| Crystal | Symmetry | Case | Functional | Remark | Largest local spin magnetic moment μ_spin [Bohr magnetons] |
|---|---|---|---|---|---|
| (0 1 0) TiScLa₂O₆ surface | No. 14 | film thickness 5.7 Å | HSE06 | doubtful: the result may have an error that comes from the set-up or the analysis | 0.600 |
| Na2Mn3Cl8 | R-3m | - | LDA | - | 4.304 |
| (0 1 0) Fe₂P₂O₇ surface | No. 12 | film thickness 11.9 Å | PBEsol | - | 3.471 |
| VHfO₄ | No. 13 | - | r²SCAN+D3(BJ)-ATM | - | 0.826 |
| VCa₂O₄ | - | (010)-oriented slab, ≈14-Å-thick layer, indices in the ordered crystal's lattice basis | PBEsol | - | 0.815 |
| (10-10) NiInF₆ surface | No. 148 | film thickness 4.4 Å | r²SCAN | - | 2.093 |
| ZnMnIn₂F₆ | No. 225 | - | LDA+U | - | 4.680 |
| NpOI | No. 129 | - | rVV10 | - | 3.313 |
| IrBa₃O₇ | No. 127 | - | HISS | - | 0.973 |
| VAlO3 | P21/m | (100) surface, 4.9 Å film | HISS | not the ground state | 1.489 |
| CdCrO₆I | No. 149 | - | MVS | not the ground state | 2.843 |
| MnCs₂Br₆ | - | (111)-oriented slab, thickness t ≈ 12 Å (ordered-cell indices), Rb substitution at the outermost Cs sites | LDA | - | 2.853 |
| Sn₄MnTe₅ | No. 79 | - | revTPSS | - | 4.270 |
| CoLa₂SrBaTe₂O₁₂ | No. 146 | - | B3PW91 | - | 2.708 |
| Sn₂HfBa₃O₉ | No. 164 | point defect In_Sn, substitution level 1/6 | vdW-DF2 | - | 0.050 |
| Ni₃Pt₄Hf | No. 12 | - | r²SCAN | - | 0.966 |
| V₂WTaS₈ | No. 187 | point defect P_S (site 4 of 4), substitution level 1/24 | HSE06+D3(BJ) | - | 1.063 |
| (10-10) PuRb₂Cl₆ surface | No. 164 | film thickness 18.8 Å | PBEsol | - | 3.947 |
| CrIn2Se4 | Imma | - | HSE12s | - | 3.658 |
| alpha-Cu₂As₂O₇ | - | - | LDA | not the ground state | 0.000 |
| RuLi₂Na₃O₄ | No. 5 | - | PBEsol | - | 2.103 |
| MoMg₃N₄ | No. 12 | point defect V_N⁰ (site 2 of 3), 48-atom supercell | r²SCAN+D3(BJ)-ATM | doubtful: differences from other cells or methods may come from unequal k-meshes, smearings or other settings | 0.491 |
| PrSr₂SbO₆ | No. 14 | - | PBEsol | - | 1.793 |
| ZnSiO3 | Ibam | Nb substituting for Zn, 12.5% Nb | r²SCAN0 | doubtful: differences from other cells or methods may come from unequal k-meshes, smearings or other settings | 1.515 |